DFT results

We ran PET-MAD-S 1.6 (machine-learned potential) on ScPd<sub>4</sub>ZnGa<sub>2</sub> (I-4m2) and found that its energy of formation is -0.72 eV per atom. We ran DFT-HSE06 on MgHfN<sub>2</sub> (I4<sub>1</sub>/amd) (remark: doubtful: it includes the strain energy of another functional's geometry) and found that its energy of formation is -1.63 eV per atom. We ran DFT-r2SCAN on Hg2Be3S4Se (I-4m2) and found that its energy of formation is -0.69 eV per atom. We ran SevenNet-0 (machine-learned potential) on Rb<sub>2</sub>ScSbTe<sub>4</sub> (P2/m) and found that its energy of formation is -0.92 eV per atom. We ran PET-OMAD-S (machine-learned potential) on Pb<sub>2</sub>Si<sub>6</sub>C<sub>7</sub>Ge (R3m) and found that its energy of formation is 0.48 eV per atom. When CuRhAl<sub>4</sub> (Cmmm) is calculated with DFT-HSE06 (remark: doubtful: it includes the strain energy of another functional's geometry), the energy of formation is -0.55 eV per atom. We ran DFT-r2SCAN on Hf<sub>2</sub>Ni<sub>3</sub>Cu<sub>3</sub> (R32) and found that its energy of formation is -0.32 eV per atom. When La<sub>2</sub>Ti<sub>2</sub>HfZrPt<sub>4</sub> (C222) is calculated with r²SCAN+SOC, the energy of formation is -0.96 eV per atom.